Calculated properties

Formula; Symmetry; System; Theory; Remark; Result; experiment
SrCuSi; I4_1md, no. 109; -; r²SCAN; -; lowest zone-center optical phonon frequency (negative if imaginary) 102.8 1/cm; -
NiC2N2SeS; Cm; +3% uniaxial strain along [010]; HSE06; -; largest local spin magnetic moment μ_spin 1.558 Bohr magnetons; -
Li2BaSrSb2; P-3m1, no. 164; -; HSE06; -; calculated band gap 1.22 eV; -
SrNiSi2; R3m, no. 160; -; SevenNet-0 (machine-learned potential); -; lowest zone-center optical phonon frequency (negative if imaginary) 89.14 1/cm; -
tantalum disilicide; P4/nmm, no. 129; -; PBEsol; -; "phonon contribution to the basal-plane electrical resistivity at 300 K 18.04 μΩ·cm; ρc (phonon-limited, 300 K) 29.18 μΩ·cm; electron-phonon interaction constant lambda 0.318; electron MFP at 300 K 8.175 nm"; TaSi2 (CrSi2 type, P6222): resistivity = 40.1 μΩ cm (single crystal, in the basal plane, 298 K), resistivity = 20.2 μΩ cm (single crystal, along c, 298 K)
rock-salt baria; -; +0.5% biaxial strain parallel to (001); PET-OMat-S (machine-learned potential); -; "strain energy per atom 0.436 meV per atom; direction-averaged in-plane stress σip (positive for tension) 0.622 GPa"; -
SrCa3Ga2; P4mm; -; HSE06; -; calculated band gap 0.00 eV; -
K2HgSnSe4; I-42m; +1.5% biaxial strain in the (001) plane; HSE06; without LO-TO splitting; ω_max(Γ) 243 1/cm; -
Y2PdTe; R3m, no. 160; -; PBEsol; -; "DOS near EF (about ±0.2 eV) 0.428 states/eV per atom; Fermi velocity averaged over the Fermi surface 3.119 10⁵ m/s; shear modulus (VRH average) 30.67 GPa; Young's modulus (Voigt–Reuss–Hill average) 80.08 GPa; elastic tensor component C11 95.30 GPa; elastic tensor component C12 44.87 GPa"; -
Ni2CuIn; P4/mmm, no. 123; -; BLYP; -; formation energy from the elements 0.05 eV/atom; -
iron monoxide; Cmcm, no. 63; -; r²SCAN; -; magnetization M 0.00 Bohr magnetons per atom; -
LaMoN3; Pmc2_1, no. 26; [010] axis strained uniaxially by -1.6%; r²SCAN+SOC; -; volume per atom 13.2 Å^3/atom; -
Mg2SnGeO6; R3; -; TM; doubtful: the cell isn't fully relaxed; effective mass of electrons 0.31 m_0; -
HfZr2SiO8; I-42m; at 10 GPa; CAM-B3LYP; -; volume per atom 10.3 Å^3/atom; -
Y2SiS; R-3m, no. 166; -; r²SCAN; -; volume per atom 23.4 Å^3/atom; -
ordered Mg0.8Zn0.2Se; I-4m2, no. 119; -; r²SCAN; -; "average lattice thermal conductivity at 300 K 14.61 W m⁻¹ K⁻¹; 300 K lattice thermal conductivity (LTC) transverse to the c axis 16.46 W m⁻¹ K⁻¹; Tr(κL)/3 at 300 K with zero isotopic mass variance 15.63 W m⁻¹ K⁻¹"; -